Simulation summary

At the a hydrogen-like model (on r²SCAN's band mass) level, Hf on Ga's site in SrNdGaO4 (Pnma) (remark: a hydrogen-like estimate; 4f levels left out) shows a depth of the deepest CTL from the closest band edge (HSE06 hybrid functional) of 0.05 eV and a HSE06 hafnium donor ionization energy of 0.05 eV.
According to the study of a defect in HSE06 (on r²SCAN's structures), a fluorine-on-oxygen substitution in monoclinic LiVO(P2O7) (P21/c, #14) has a depth of the deepest CTL from the closest band edge (HSE06 hybrid functional) of 1.20 eV and a dopant donor ionisation energy from the conduction-band edge calculated with HSE06 of 2.10 eV.
At the a hydrogen-like model (on r²SCAN+rVV10's band mass) level, Ba on Cs's site in CsErS2 (P63/mmc) (remark: a hydrogen-like estimate; 4f levels left out) shows a depth of the deepest CTL from the closest band edge (HSE06 hybrid functional) of 0.05 eV and a dopant donor ionisation energy from the conduction-band edge calculated with HSE06 of 0.05 eV.
According to a hydrogen-like model (on r²SCAN+rVV10's band mass), a hafnium-on-indium substitution in cubic In3GaSb4 (P-43m, #215) (remark: a hydrogen-like estimate) has a depth of the deepest CTL from the closest band edge (HSE06 hybrid functional) of 0.00 eV and a HSE06 hafnium donor ionization energy of 0.00 eV.
At the a hydrogen-like model (on r²SCAN+rVV10's band mass) level, Ba on Rb's site in rock-salt RbF (Fm-3m) (remark: a hydrogen-like estimate) shows a depth of the deepest CTL from the closest band edge (HSE06 hybrid functional) of 0.19 eV and a dopant donor ionisation energy from the conduction-band edge calculated with HSE06 of 0.19 eV.
At the the study of a defect in HSE06 (with r²SCAN's lattice and size correction) level, a fluorine-on-oxygen substitution in monoclinic In2Ti2O7 (C2/m, #12) shows a depth of the deepest CTL from the closest band edge (HSE06 hybrid functional) of 0.70 eV and a dopant donor ionisation energy from the conduction-band edge calculated with HSE06 of 0.70 eV.
According to a hydrogen-like model (on r²SCAN's band mass), a lanthanum-on-strontium substitution in orthorhombic Sr2Ta2O7 (Cmcm, #63) (remark: a hydrogen-like estimate) has a depth of the deepest CTL from the closest band edge (HSE06 hybrid functional) of 0.00 eV and a HSE06 lanthanum donor ionization energy of 0.00 eV.
According to a hydrogen-like model (on r²SCAN+rVV10's band mass), a sulfur-on-arsenic substitution in trigonal Ga2Al7As9 (P3m1, #156) (remark: a hydrogen-like estimate) has a depth of the deepest CTL from the closest band edge (HSE06 hybrid functional) of 0.04 eV and a HSE06 sulfur donor ionization energy of 0.04 eV.
According to a hydrogen-like model (on r²SCAN's band mass), a fluorine-on-oxygen substitution in orthorhombic YMgAlGeO6 (Ibca, #73) (remark: a hydrogen-like estimate) has a depth of the deepest CTL from the closest band edge (HSE06 hybrid functional) of 0.00 eV and a dopant donor ionisation energy from the conduction-band edge calculated with HSE06 of 0.00 eV.
According to a hydrogen-like model (on r²SCAN's band mass), Sn on Ga's site in Ga2AlN3 (Imm2) (remark: a hydrogen-like estimate) has a depth of the deepest CTL from the closest band edge (HSE06 hybrid functional) of 0.04 eV and a dopant donor ionisation energy from the conduction-band edge calculated with HSE06 of 0.04 eV.
According to a hydrogen-like model (on r²SCAN+rVV10's band mass), a fluorine-on-sulfur substitution in trigonal Bi2Ge2S5 (P-3m1, #164) (remark: a hydrogen-like estimate) has a depth of the deepest CTL from the closest band edge (HSE06 hybrid functional) of 0.00 eV and a HSE06 fluorine donor ionization energy of 0.00 eV.